Computed values

With DFT (r2SCAN), we obtain for a (010)-oriented KCuO surface (Cmcm) a surface energy σ of 0.39 J/m². With hybrid DFT (HSE06), we obtain for K₂HgZn₂SnTe₆ (C2/c) a calculated smallest direct gap of 1.12 eV. With DFT (r2SCAN), we obtain for BaSn₇S₈ (Cm) a ρ_calc of 4.76 g/cm3, a ΔE vs. competing phases of 15 meV/atom and an E_coh of 3.76 eV per atom. Calculations on W₁₂O₃₂N (Amm2) with DFT (r2SCAN) yield a shear modulus of 95 GPa and a Young modulus of 248 GPa. With DFT (r2SCAN), we obtain for ZnSn₂Br₆ (Cm) an E_form of -0.86 eV per atom. With DFT (r2SCAN), we obtain for ScTiNbB₆ (P6₃/mmc) a r2SCAN plasma frequency of 3.86 eV, a ρ(300 K) for 8 nm × 8 nm wire from r2SCAN of 29.8 μΩ-cm, a r2SCAN electron-phonon resistivity at 77 K in the Ziman approximation of 0.32 μΩ-cm, a Drude relaxation time at 300 K (r2SCAN) of 41.2 fs, a phonon-limited (1/ρ)(dρ/dT) at T = 300 K from r2SCAN of 0.519 % per K and a ratio of the largest to the smallest principal resistivity calculated with r2SCAN of 1.41. When SiC (P63mc) is measured, the band gap is 3.2 eV (2H). Calculations on 2H-SiC with hybrid DFT (HSE06) yield a calculated energy band gap of 3.17 eV. Calculations on Co₄Si₇P (P4̄3m) with DFT-PBEsol yield a line resistivity at 8 nm linewidth and 300 K (square cross-section) of 25.4 μΩ-cm. Experiment gives Sc2O3 (D5_3, Ia-3) a density of 3.89 g/cm³. Experiment gives Sc2O3 (Ia-3) a cohesive energy of 7.07 eV per atom (heats of formation). Calculations on A-type Sc₂O₃ with DFT (r2SCAN) yield a ρ_calc of 4.17 g/cm3, a ΔE vs. competing phases of 127 meV/atom and an E_coh of 7.05 eV per atom. Calculations on Si₂Te₃ (C2/c) with perturbation theory (r²SCAN) yield a clamped-ion permittivity ε∞ used for AMSET transport calculations of 7.5. With DFT (r2SCAN), we obtain for Li₆C₃Cl₂ (Pbca) a LTC in the direction of easiest heat flow at 300 K from the phonon Boltzmann equation at the r2SCAN level of 1.86 W/m·K. Calculations on Ta₁₀Sb₅As₂Te (Pm) with r²SCAN+rVV10 yield a mean atomic volume of 20.2 Å³/atom. Calculations on La2Rh2O7 (Fd-3m) with DFT (r2SCAN) yield a mean atomic volume of 13.0 Å³/atom. With rev-vdW-DF2, we obtain for tetragonal LaC₂ a net spin moment of 0.00 Bohr magnetons per atom. Calculations on Zn₄Ga₃B₃O₁₃ (P4̄3n) with DFT (r2SCAN) yield a net spin moment of 0.00 Bohr magnetons per atom. Calculations on a (101)-oriented YPd₂B₂C surface (I4/mmm) with DFT (r2SCAN) yield a surface energy σ of 1.64 J/m². With DFT (r2SCAN), we obtain for LiBe₂AlGe₄S₈Cl₈ (Cc) a net spin moment of 0.00 Bohr magnetons per atom. Calculations on Ni₂GaAs (Pmn2₁) (spin-orbit: if heavy) with DFT (r2SCAN) yield an electrical resistivity due to phonon scattering at 300 K in the direction of highest conductivity (r²SCAN plus any spin-orbit coupling correction) of 14.52 μΩ-cm, a r2SCAN electrical resistivity anisotropy ratio (max/min, including any SOC correction) of 1.06, a Ziman resistivity ρe-ph at T = 77 K (r²SCAN plus SOC correction, if any) of 2.32 μΩ-cm, a phonon-limited TCR at 300 K (r2SCAN, including any SOC correction) of 0.363 % per K, a r2SCAN Drude scattering time τ of electrons at 300 K, including any SOC correction of 17.2 fs and a ħω_p (r2SCAN, incl. any SOC correction) of 4.35 eV. With DFT (r2SCAN), we obtain for a (213)-oriented BeGeAs₂ surface (I4̄2d) (remark: may be polar) a surface energy σ of 1.06 J/m². Calculations on Be₂ClF₇ (Cc) with hybrid DFT (HSE06) yield a calculated energy band gap of 5.98 eV. Calculations on SiO(SeO₃) (P2₁/c) with r²SCAN+rVV10 yield an E_form of -1.83 eV per atom. Calculations on Nb₄VO₅ (R3̄m) with r²SCAN+U yield an E_form of -2.22 eV per atom. Calculations on a (011̄5)-oriented Cs₄Dy₃BiS₈ surface (R3̄m) with DFT (r2SCAN) yield a surface energy σ of 0.43 J/m². Calculations on LaBO₃ (Cmcm) with DFT (r2SCAN) yield a net spin moment of 0.00 Bohr magnetons per atom. With r²SCAN with the gap of G0W0 from r²SCAN, with independent particles, we obtain for Cd₂ZnI₆ (P3̄1m) (gap: G0W0, wavelength: 193, period: 100, width: 30, height: 150) a film RI at 193 nm of 2.36 and a film extinction coefficient at 193 nm of 0.76. Calculations on Zn(NO₃)₂ (R3̄) with the Bethe-Salpeter equation for an X-ray absorption spectrum (on r²SCAN's bands) yield a X-ray absorption cross section at the first maximum of the nitrogen K edge from the Bethe–Salpeter equation of 7.24 Mb. With r²SCAN with the gap of HSE06, with independent particles, we obtain for Ba2Y2O5 (C2/m) a film extinction coefficient at 193 nm of 0.36 and a film RI at 193 nm of 2.53. Calculations on a (411)-oriented PbRe₄O₁₂ surface (Im3̄m) with DFT (r2SCAN) yield a surface energy σ of 1.11 J/m². Calculations on a (010)-oriented Ca₅(BO₃)₃F surface (Cm) with DFT (r2SCAN) yield a surface energy σ of 1.97 J/m². With hybrid DFT (HSE06), we obtain for Sn₂BNSe₂ (P2₁) a calculated smallest direct gap of 1.81 eV. Calculations on GaRhMo₃O₈ (Cc) with r²SCAN+U yield a shear modulus of 57 GPa and a Young modulus of 148 GPa. With DFT (r2SCAN), we obtain for BaYbMg₃F₁₀ (P2₁/c) a mean atomic volume of 12.4 Å³/atom.